Simulation summary

amorphous form of Ga₂O₃, O atom (bonded to 3 Ga; 3.02 Å from the defect) at an O vacancy holding two H (charge +2; as one H on metal and a hydroxyl; the missing O was bonded to 3 Ga; nearest metals Ga at 1.8 Å, Ga at 1.8 Å, Ga at 2.6 Å, Ga at 3.1 Å and Ga at 3.5 Å); DFT-r2SCAN (remark: not checked against measurements; a learned potential made the glass; without the cell's charged background, about 0.2 eV higher per unit of positive charge; with the core hole its sign may differ); initial-state O 1s binding-energy shift (relative to its element's mean in the defect-free film) 0.32 eV; initial-state O 1s binding-energy shift (relative to the same atom without the defect) 0.18 eV
amorphous 2:1:1 indium-gallium-zinc oxide, O atom (bonded to 1 In and 3 Zn; 3.90 Å from the defect) at interstitial H (charge -1; as a hydroxyl; nearest metals Ga at 2.3 Å, Ga at 2.4 Å, Zn at 2.6 Å, Zn at 2.6 Å and Zn at 2.6 Å); DFT-r2SCAN (remark: not checked against measurements; a learned potential made the glass; it may ionize in a larger cell; metals trap two of the electrons, and in HSE06 such forms are almost never as stable as charge +1; without the cell's charged background, about 0.2 eV higher per unit of positive charge; with the core hole its sign may differ); initial-state O 1s binding-energy shift (relative to its element's mean in the defect-free film) 0.37 eV; initial-state O 1s binding-energy shift (relative to the same atom without the defect) -0.14 eV
amorphous InGaZnO4 of low density (4.75 g/cm³), O atom (bonded to 1 In and 3 Zn; 3.31 Å from the defect) at interstitial H (charge -1; as H on metal; nearest metals Ga at 1.6 Å, In at 2.3 Å, Zn at 2.7 Å, Ga at 3.0 Å and Ga at 3.0 Å); DFT-r2SCAN (remark: not checked against measurements; a learned potential made the glass; usually not the lowest form at this charge; includes a lasting rearrangement of the glass; without the cell's charged background, about 0.2 eV higher per unit of positive charge; with the core hole its sign may differ); initial-state O 1s binding-energy shift (relative to its element's mean in the defect-free film) -0.04 eV; initial-state O 1s binding-energy shift (relative to the same atom without the defect) -0.21 eV
a-InZnO (In:Zn = 1:1), O atom (bonded to 2 In and 2 Zn; 2.78 Å from the defect) at an O vacancy holding one H (charge +1; as H on metal; the missing O was bonded to 1 In and 3 Zn; nearest metals Zn at 1.9 Å, Zn at 2.0 Å, Zn at 2.2 Å, In at 2.4 Å and Zn at 3.0 Å); DFT-r2SCAN (remark: not checked against measurements; a learned potential made the glass; without the cell's charged background, about 0.2 eV higher per unit of positive charge; with the core hole its sign may differ); initial-state O 1s binding-energy shift (relative to its element's mean in the defect-free film) 0.15 eV; initial-state O 1s binding-energy shift (relative to the same atom without the defect) 0.20 eV
a-GaZnO (Ga:Zn = 2:1), O atom (bonded to 2 Ga and 1 Zn; 3.36 Å from the defect) at an O vacancy (charge +2; the missing O was bonded to 3 Ga; nearest metals Ga at 2.4 Å, Ga at 2.5 Å, Ga at 2.6 Å, Ga at 2.8 Å and Zn at 3.0 Å); DFT-r2SCAN (remark: not checked against measurements; a learned potential made the glass; includes a lasting rearrangement of the glass; without the cell's charged background, about 0.2 eV higher per unit of positive charge; with the core hole its sign may differ); initial-state O 1s binding-energy shift (relative to its element's mean in the defect-free film) 0.31 eV; initial-state O 1s binding-energy shift (relative to the same atom without the defect) 0.10 eV
amorphous 1:3:2 indium-gallium-zinc oxide, O atom (bonded to 1 In, 1 Ga and 1 Zn; 3.07 Å from the defect) at an O vacancy holding one H (charge +1; as H on metal; the missing O was bonded to 1 In, 1 Ga and 1 Zn; nearest metals Zn at 1.7 Å, Ga at 2.0 Å, In at 2.6 Å, Ga at 3.1 Å and Ga at 3.2 Å); DFT-r2SCAN (remark: not checked against measurements; a learned potential made the glass; without the cell's charged background, about 0.2 eV higher per unit of positive charge; with the core hole its sign may differ); initial-state O 1s binding-energy shift (relative to its element's mean in the defect-free film) 0.13 eV; initial-state O 1s binding-energy shift (relative to the same atom without the defect) 0.21 eV
amorphous In-Ga-Zn oxide (In:Ga:Zn = 4:1:1), O atom (bonded to 3 In and 1 Ga; 3.82 Å from the defect) at interstitial H (charge -1; as a hydroxyl; nearest metals In at 2.3 Å, Zn at 2.4 Å, In at 2.6 Å, In at 2.7 Å and In at 3.4 Å); DFT-r2SCAN (remark: not checked against measurements; a learned potential made the glass; it may ionize in a larger cell; metals trap two of the electrons, and in HSE06 such forms are almost never as stable as charge +1; includes a lasting rearrangement of the glass; without the cell's charged background, about 0.2 eV higher per unit of positive charge; with the core hole its sign may differ); initial-state O 1s binding-energy shift (relative to its element's mean in the defect-free film) -0.30 eV; initial-state O 1s binding-energy shift (relative to the same atom without the defect) 0.16 eV
a-InZnO (In:Zn = 5:1), O atom (bonded to 3 In and 1 Zn; 2.79 Å from the defect) at an O vacancy holding two H (charge 0; as two H on metals; the missing O was bonded to 4 In and 1 Zn; nearest metals Zn at 1.7 Å, In at 2.4 Å, In at 2.6 Å, In at 2.7 Å and In at 2.7 Å); DFT-r2SCAN (remark: not checked against measurements; a learned potential made the glass; with the core hole its sign may differ); initial-state O 1s binding-energy shift (relative to its element's mean in the defect-free film) -0.01 eV; initial-state O 1s binding-energy shift (relative to the same atom without the defect) 0.13 eV